First-principles data

SevenNet-l3i5 (machine-learned potential) predicts that NiFeB2 in Pmc21 (ε = -2.25% along [100], all other strain components zero) has an energy relative to the unstrained cell of 4.452 meV/atom and a uniaxial stress, positive in tension of -7.843 GPa.

PET-MAD-S 1.6+D3(BJ) (machine-learned potential) gives MoSnS4 in P-6m2 a lowest optical phonon at the zone centre (negative if imaginary) of 37.38 cm⁻¹.

MACE-MPA-0 (machine-learned potential) predicts that In2GaAlO6 in P-6m2 (-3% uniaxial strain along [11-20]) has an energy relative to the unstrained cell of 5.907 meV/atom and a uniaxial stress, positive in tension of -5.508 GPa.

DFT-PBEsol predicts that RuMnV2 in P4/mmm has a density of 8.748 g/cm³, a mean distance to the nearest neighbour of 2.488 Å, a lattice constant a of 2.894 Å, a lattice constant c of 5.845 Å and a mean distance from the Ru site to its 8 nearest neighbours of 2.572 Å.

DFT-PBE predicts that GdPd3 in Pm-3m (+1.6% biaxial strain in the (110) plane) has a mean Fermi velocity of 4.957 10⁵ m/s and a largest spin moment on one atom of 7.070 μB.

DFT-PBE gives WO3 in Pm-3m an energy relative to the P-421m structure of 27.71 meV/atom.

DFT-PBEsol gives Zn6Cd2S7Se in P3m1 (-1.6% (0001) biaxial strain) a lattice constant a of 3.817 Å, a lattice constant c of 25.91 Å, a density of 4.675 g/cm³, a mean distance to the nearest neighbour of 2.344 Å, a shortest distance from S to its first shell of neighbours of 2.301 Å and a longest distance from S to its first shell of neighbours of 2.483 Å.

DFT-PBEsol predicts that In6AgNi3 in P3m1 has a computed band gap of 0.00 eV.